DFT results

Within PET-MAD (a learned potential), a (101̄3) grain boundary in ruthenium with sulfur replacing the host atom at the more open site is found to have a segregation energy per defect of 0.0076 eV, a boundary energy of 0.628 J/m² and an excess volume of 0.818 Å. Within PET-MAD (a learned potential), oxygen adsorbed on a single atomic layer of ruthenium on iridium (111) is found to have a O adsorption energy at 1/4 ML of -3.74 eV, a O adsorption energy from 1/4 to 1/2 ML of -3.41 eV, a O adsorption energy from 1/2 to 1 ML of -2.42 eV and a upright O vibration at 1/4 ML of 519 cm⁻¹. Within a tunnelling model on r2SCAN (our DFT code, unrelaxed), the Se-doped a-Ti₀.₃₃(Si,Ge)0.67/Si₀.₅Ge₀.₅ contact (sample 2, dopant on Ge site 3 in plane 1, next to 1 Ti, 2 Ge and 1 Si) is found to have a log10 of the contact resistivity in Ω cm² of -9.38. Within r2SCAN (our DFT code), oxygen chemisorbed on a one-atom-thick molybdenum overlayer on platinum on the (0001) face of rhenium at -2 percent strain is found to have a O adsorption energy at 1/4 ML of -4.02 eV, a O adsorption energy from 1/4 to 1/2 ML of -4.27 eV, a O adsorption energy from 1/2 to 1 ML of -3.81 eV and a upright O vibration at 1/4 ML of 538 cm⁻¹. Within r2SCAN (VASP), O2 on a monolayer of Pd on Re(0001), with oxygen at 1/4 ML is found to have a O2 dissociation barrier of 1.1 eV, a O2 dissociative adsorption energy of -0.0879 eV and a work function before O2 arrives of 5.99 eV. Within PET-MAD (a learned potential), xenon migrating across the O–Si(IV)–O unit around site 60 in SiO₂ glass (model A, 133° and 140° Si–O–Si bridges) is found to have a formation energy relative to the atom in crystalline Si of -6.91 eV and an energy change in the hop of 0.738 eV. Within PET-MAD (a learned potential, unrelaxed), B for Si in plane 4 (site 1, with 4 Si as neighbours) at a contact of amorphous Ti0.50Si0.50 on Si, sample 26 is found to have a segregation energy from the bulk of -0.188 eV. a Σ5(310) grain boundary in Cu with C at interstitial site 1 (2-fold supercell) was studied in PET-MAD (a learned potential), where its segregation energy per defect equals -0.736 eV and its excess volume equals 0.377 Å. wide sample 3 of the a-Ti₀.₅₀(Si,Ge)0.50/Si₀.₅Ge₀.₅ contact stack with S in place of Si in the film (site 7, coordination shell of 7 Ti, 2 Ge and 1 Si) was studied in a tunnelling model on HSE06+SOC, where its log10 of the contact resistivity in Ω cm² equals -8.79. Within r2SCAN (VASP, relaxed, force limit: 0.01, k points: 3), B for Ge in plane 1 (site 5, with 4 Ti and 2 Ge as neighbours) at a contact of amorphous Ti0.50(Si,Ge)0.50 on Si0.5Ge0.5, wide sample 9 is found to have a segregation energy from the bulk of 0.198 eV, a shift of the electron barrier of 0.117 eV and a volume added by the dopant of -7.07 Å³. a Σ13(510) grain boundary in tungsten with fluorine segregated to interstitial site 1 was studied in PET-MAD (a learned potential), where its segregation energy per defect equals -3.30 eV and its excess volume equals 0.481 Å. Within PET-MAD (a learned potential, unrelaxed), Al for Si in the film (site 6, with 5 Ti and 3 Si as neighbours) at a contact of amorphous Ti0.33Si0.67 on Si, sample 1 is found to have a segregation energy from the bulk of -0.434 eV. O-covered Hf(0001) under a strain of +3% was studied in the mean of r2SCAN and BEEF-vdW (remark: may be unconverged), where its change in work function at 1/4 ML equals -0.30 eV. Within PET-MAD (a learned potential), a Σ3(111) grain boundary in Rh with S in hole 1 is found to have a segregation energy per defect of -0.248 eV, a boundary energy of -0.587 J/m² and an excess volume of 1.59 Å. oxygen adsorbed on a single atomic layer of platinum on iridium (111) was studied in BEEF-vdW (Quantum ESPRESSO), where its O adsorption energy at 1/4 ML equals -0.612 eV, its change in work function at 1/4 ML equals 0.58 eV and its upright O vibration at 1/4 ML equals 443 cm⁻¹. Ga substituting for Si in atomic plane 1 of the interface between amorphous Ti₀.₅₀(Si,Ge)0.50 and Si₀.₅Ge₀.₅ (site 1, coordinated by 2 Ge and 2 Si, sample 11) was studied in PET-MAD (a learned potential, unrelaxed), where its segregation energy from the bulk equals -0.22 eV.